Computed values

clean W(110) surface, reaction HfCp2Me2 → Hf(C5H5)2Me* + Me* (HfCp2Me2 = bis(cyclopentadienyl)dimethylhafnium) at a full inhibitor layer of bis(dimethylamino)dimethylsilane (bound by SiMe2(NMe2)2 → SiC4H12N* + C2H6N*; 1.3 per nm²), 1.48 nm² supercell
functional: r2SCAN+rVV10
remark: an unconfirmed saddle; the inhibitors move aside, over an unknown barrier
interatomic distance between the reacting hafnium and carbon atoms at the transition state: 2.97 Å
interatomic distance between the reacting carbon and tungsten atoms at the transition state: 2.67 Å